We ran ωB97M-V//ωB97X-D3(BJ) on the gas-phase dissociative ionization e⁻ + MgI(OH) → MgI⁺ + OH + 2 e⁻ (remark: not checked against measurements) and found that its reaction threshold energy from thermochemistry at 0 K is 11.99 eV.
We ran ωB97M-V//r2SCAN+rVV10 on the C2H4/Si(100) adsorption system, bare p(2×2) substrate with buckled dimers (molecular adsorption, coverage 0.85 nm⁻²) (remark: the same calculation in r2SCAN+rVV10 missed its lab check) and found that its adsorption energy, negative when adsorption is favourable is -2.39 eV.
When the adsorbed product of the step O-Hf(OMe)3* → O-HfH(OMe)2* + H2C=O (earlier: Hf(OMe)4 monomer binds at O-H and loses OMe as MeOH) on (101)-oriented α-cristobalite SiO2 with a single-silanol surface concentration of 4.9 × 10¹⁴ cm⁻² (surface concentration Γ = 0.61 nm⁻²) is calculated with r2SCAN on r2SCAN+rVV10 geometries (remark: the product may have lower forms), the ΔVL on adsorption with respect to the adsorbate-free substrate is -0.08 eV.
When CHCCC* dissociation to CCCC* + H* at the (10-15) surface of ruthenium is calculated with r2SCAN+rVV10//rev-vdW-DF2 (remark: the same calculation in rev-vdW-DF2 missed its lab check), the activation energy (Ea) relative to the adsorbed reactant state is 0.64 eV.
When the reaction SiH2Cl2(g) + H* → SiH2Cl* + HCl(g) (exchange with a surface group; the two bonds swap partners) at a surface C atom at a step's edge on H-terminated 4H-SiC(0001) with bilayer steps (2.62 nm² simulation cell) is calculated with r2SCAN+rVV10, the interatomic distance of the newly created Si-C bond in the reaction product is 1.90 Å.
We ran r2SCAN+rVV10 on an unsupported (11-20) nanosheet of 10 cation layers taken from the wurtzite polymorph of AlN (P6_3mc) (under -2% biaxial strain, clean surfaces) (remark: not checked against measurements) and found that its surface energy σ (mean of both faces, relative to the equally strained crystal) is 2.87 J m-2, its energy relative to the bulk wurtzite (P63mc) phase without strain is 481.4 meV per cation, its energy of the equally strained crystal that it was cut from relative to the bulk wurtzite (P63mc) phase without strain is 22.2 meV per cation and its magnitude of the vacuum-level step across the film is 0.00 eV.
We ran r²SCAN on an In atom (bonded to 5 O; 3.75 Å from the defect) at an O vacancy (charge 0; the missing O was bonded to 2 In and 1 Ga; nearest metals Ga at 1.7 Å, In at 1.9 Å, In at 2.7 Å, In at 3.5 Å and In at 3.6 Å) in InGaZnO4 in the amorphous phase (remark: not checked against measurements; a learned potential made the glass; with the core hole its sign may differ) and found that its initial-state In 1s core-level shift (CLS) from the mean In binding energy in the defect-free film is 0.10 eV and its initial-state In 1s core-level binding energy shift relative to the same atom in the defect-free structure is -0.10 eV.
When the reaction Al* + 3 F* + Sn(acac)2(g) → Al vacancy + AlF2(acac)(g) + SnF(acac)(g) at a top Al atom (originally bonded to 2 O and 2 F) on amorphous Al2O3 with 7.2×10¹⁴ F atoms/cm² (in-plane supercell area: 1.11 nm2) is calculated with HSE06-D3(BJ)//r2SCAN+rVV10 (remark: r2SCAN+rVV10 missed its lab check on which materials etch; one patch of a glass that a learned potential made; the surface is metastable, as it has a lower form), the energy change of the overall reaction per etched atom is 1.79 eV.
When S at the Σ = 5 (310)[001] symmetric tilt grain boundary in bcc Mo (1.27 solute atoms/nm²) is calculated with r²SCAN (remark: this method missed its lab check), the E_seg at the most stable site (reference: most stable site in bulk Mo, negative = bound) is -2.25 eV.
We ran HSE06 on a molybdenum atom occupying a gallium lattice site in wurtzite GaN in No. 186 (lowest-energy configuration for each charge state) (remark: not checked against measurements) and found that its defect level E(+2/+1) − Ev, hydrostatic strain with ΔV/V₀ = -1.5% is 1.236 eV, its defect level E(+2/+1) − Ev, hydrostatic strain with ΔV/V₀ = +1.5% is 1.260 eV, its Fermi level above EV at which the stable charge state changes between +2 and +1, with -2% biaxial strain in the (001) plane is 1.165 eV, its Fermi level above EV at which the stable charge state changes between +2 and +1, with +2% biaxial strain in the (001) plane is 1.193 eV, its thermodynamic transition level (+2/+1) relative to the valence band maximum, uniaxial stress along [100] giving -1% strain, energetically preferred orientation is 1.206 eV and its thermodynamic transition level (+2/+1) relative to the valence band maximum, uniaxial stress along [100] giving +1% strain, energetically preferred orientation is 1.232 eV.
We ran transition-state theory on r2SCAN+rVV10 on the reaction Hf(NMe2)4 → C8H23HfN4* + H* (by C-H scission; Hf(NMe2)4 = tetrakis(dimethylamido)hafnium) at a full inhibitor layer of HCOOH (bound by HCOOH → CHO2* + ½ H2; 7.4 per nm²), less one molecule per cell, on W (110), bare (surface cell area 1.48 nm², p = 10 Pa) (remark: not checked against measurements; assumes that the H is carried off; with estimated vibrations) and found that its log10 of net reaction events per site per second at 150 °C, disregarding competing reactions is -6.8, its log10 of net reaction events per site per second at 250 °C, disregarding competing reactions is -6.8 and its log10 of net reaction events per site per second at 350 °C, disregarding competing reactions is -6.8.
When gaseous AlH2(iPr)⁻ (doublet, anion of: dihydrido(isopropyl)aluminium) is calculated with ωB97X-D3(BJ), the center-to-ligand Al-H separation is 1.642 Å, the center-to-ligand Al-C separation is 2.026 Å, the angle between the Al–C and Al–H bonds is 110 ° and the H-Al-H bond angle is 111 °.
When the reaction of adsorbed SiN(CH3)2 with adsorbed H to give adsorbed HN(CH3)2 and adsorbed Si on the Si-terminated (10-12) surface of NbSi2 is calculated with harmonic transition-state theory on optB88-vdW//rev-vdW-DF2 (remark: the same calculation in rev-vdW-DF2 missed its lab check on barriers; the saddle is only one stage's, and another may be higher; DFT didn't follow the whole path), the log10 of the forward rate constant in site⁻¹ s⁻¹ at 200 °C and unit coverages is -2.4, the log10 of the forward rate constant in site⁻¹ s⁻¹ at 300 °C and unit coverages is 0.2, the log10 of the forward rate constant in site⁻¹ s⁻¹ at 400 °C and unit coverages is 2.0 and the log10 kb (s⁻¹ per site, unit coverages) at 300 °C is 5.6.
We ran r²SCAN on V_O near the SiO2/4H-SiC interface, polar (0001) and (000-1) faces (3.1 Å into the amorphous SiO2 from interface 1, the Si face (0001) of 4H-SiC against SiO2, site bonded to 2 Si) (remark: one site in one model; a metastable level in HSE06; the same calculation in HSE06 missed its lab check) and found that its +2/+1 trap level above the valence band edge of 4H-SiC is 0.63 eV.
When a chromium atom occupying an indium lattice site in zinc-blende InSb in No. 216 is calculated with HSE06, the distance between Cr and its nearest neighbor Sb in the 0 charge state is 2.70 Å, the off-center displacement of Cr (charge state 0) is 0.01 Å, the distance between Cr and its nearest neighbor Sb in the -1 charge state is 2.71 Å and the off-center displacement of Cr (charge state -1) is 0.04 Å.
When the copper interstitial in WO3 (tungsten oxide) in No. 14 is calculated with r²SCAN, the distance between Cu and its nearest neighbor O in the +3 charge state is 1.79 Å, the distance between Cu and its nearest neighbor O in the +2 charge state is 1.91 Å and the distance between Cu and its nearest neighbor O in the +1 charge state is 2.04 Å.